Computed values

When tetragonal AlCr$_{4}$V (space group No. 123) is calculated with DFT-PBEsol, the computed band gap E$_{g}$ is 0.0 eV.
We ran DFT-PBEsol on the tetragonal Fe$_{4}$MnHf$_{5}$(110) surface (space group No. 123) (slab thickness = 4.4 Å) and found that its computed band gap E$_{g}$ is 0.0 eV.
When orthorhombic ScKTe$_{2}$ (space group No. 63) is calculated with DFT-HSE06, the computed band gap E$_{g}$ is 1.6 eV.
When a (110) film of Pt$_{2}$Hf$_{3}$Sc (approximately 8 Å thick, indexed in the ordered unit cell, with Li on the outermost Sc sites) is calculated with DFT-r2SCAN, the computed band gap E$_{g}$ is 0.0 eV.
When MgGe2I6 (space group C2/m) is calculated with rSCAN, the computed band gap E$_{g}$ is 2.5 eV.
We ran r2SCAN+D3(BJ) on AgZn2AlSe4 (space group Fmm2) and found that its computed band gap E$_{g}$ is 1.6 eV.
We ran DFT-HSE06 on the (100) surface of Ni6SnTeSe (space group I4mm) (7.4 Å film) and found that its computed band gap E$_{g}$ is 0.0 eV.
When the (010) surface of Pb3S2Te (space group C2/c) (13.0 Å film) is calculated with HISS, the computed band gap E$_{g}$ is 1.6 eV.